First-principles data

compound; space group; case; theory; result
copper titanium sulfide (CuTi₄S₈); F-43m; -; r2SCAN meta-GGA; "ρ_calc 3.48 g/cm^3; energy above the convex hull of competing phases -3 meV atom⁻¹; energy of cohesion 4.99 eV per atom; Fermi-level density of states 0.44 per eV per atom"
Zn8Ge6IrNbO24; P-1; -; r2SCAN meta-GGA; "smallest principal value of the conduction-band effective mass tensor 0.32 mₑ; electron effective mass in the heaviest direction 0.46 mₑ; energy of the next band above the CBM at the same k-point, relative to the CBM 0.69 eV; minimum interband spacing to the next-higher band over near-edge electron states 0.59 eV; magnitude of the exchange splitting of the conduction band edge 0.00 eV; mh* along the lightest direction 4.04 mₑ"
intermetallic Rh₄Ga₃Sn; P4/mmm; -; r2SCAN meta-GGA; mean atomic volume 14.4 Å³ per atom
strontium yttrium oxide (Sr₂Y₂O₅); Cmcm; -; r2SCAN meta-GGA; computed Eg 3.77 eV
calcium scandium oxide (Ca₃Sc₄O₉); R3; -; r2SCAN meta-GGA; computed Eg 4.72 eV
BeGaAl2GeN5; Cmc21; face: (0 1 0), atoms: as cut; a search for surface states (r2SCAN); computed surface band gap 3.34 eV
MgFeIr; P4/nmm; -; r2SCAN meta-GGA; bulk elastic modulus 96 GPa
NaSr₂(SO₄)₂(OH); P3₁21; -; HSE06 hybrid DFT; computed Eg 6.67 eV
Mg₄W₃TeO₁₆; P2; -; HSE06 hybrid DFT; mean atomic volume 10.9 Å³ per atom
intermetallic Ni₃Pt₂In₂Ga₈; R-3m; -; r2SCAN meta-GGA; mean atomic volume 16.8 Å³ per atom
Na₂SrTeI₂; P4/nmm; -; r2SCAN+rVV10, without spin-orbit coupling, averaged at 300 K, over all directions; mean hole effective mass mh* 0.71 mₑ
platinum palladium silicide (Pt₂PdSi); Cmcm; (010) slab, slab: large; RPBE; "H adsorption energy (RPBE) -0.37 eV; S adsorption energy (RPBE) -1.35 eV; DFT-RPBE ΔΔE_ads(H − S) 0.98 eV"